Simulation summary

formula & symmetry & system & functional & remark & ¹¹⁵In isotropic hyperfine constant [MHz] & axial component of the ¹¹⁵In hyperfine tensor, (A∥ − a$_{iso}$)/2 [MHz] \\
\hline
cubic In$_2$O$_3$ & - & Sn incorporated on the In sublattice adjacent to Zn incorporated on the In sublattice, charge +1, spin 1/2, on the In site with 6 O at a mean 2.19 Å and the In site with 6 O at a mean 2.19 Å, about C1 symmetry, nucleus: In with 6 O at 2.15 to 2.27 Å, 2.27 Å from the atom with the most spin & r2SCAN on HSE06 geometries & a lower, rearranged state exists; the isotropic part lacks core polarization & -58.7 & -1.91 \\
zinc-blende InP & F-43m & Sn on In's site next to a vacancy of P, charge +1, spin 1/2, about Cs symmetry, nucleus: In with 4 P at 2.55 to 2.58 Å, 4.22 Å from the atom with the most spin, mean of 2 alike & hybrid DFT (HSE06) & this charge is never the stable one; the isotropic part lacks core polarization & 85.8 & 5.35 \\